Simulation summary

Calculations on ordered Hf0.5Zr0.5O2 (0 1 0) in Pmmn (5.4-Å-thick slab) with DFT (PBE) yield a surface energy γ of 1.65 J m⁻².

With DFT (PBEsol), we obtain for CaMgTe2 (11-20) in P3m1 (11.8-Å-thick slab) a surface energy γ of 0.30 J m⁻².

Calculations on a neutral O vacancy (site 3 of 4) in CdZn3O4 in P3m1 (32-atom cell, from the pure elements) with MACE-MPA-0+D3(BJ) (machine-learned potential) yield a defect formation energy of 4.45 eV.

Calculations on Ga_Si (10-fold site) in pentatantalum trisilicide (Ta5Si3) in Fmmm (1/12 substitution) with DFT (PBEsol) yield a substitution energy E_sub of 0.60 eV.

Calculations on Ba6N2BiAs in Fm-3m with WC (remark: doubtful: it includes the strain energy of another functional's geometry) yield a mixing energy relative to Ba3NBi and Ba3NAs in the Pm-3m structure of 5.003 meV/atom.

With DFT (PBE), we obtain for ordered GaP0.5As0.5 (11-20) in P3m1 (7.8-Å-thick slab) a VBM depth below vacuum of 5.36 eV.

With WC, we obtain for Ti_V in wakefieldite (yttrium orthovanadate) (1/6 substitution) (remark: doubtful: it includes the strain energy of another functional's geometry) a substitution energy E_sub of 1.26 eV.

With DFT (PBE), we obtain for the (010) surface of ScInN2 in C2/m (8.2 Å film) a work function Φ of 4.21 eV.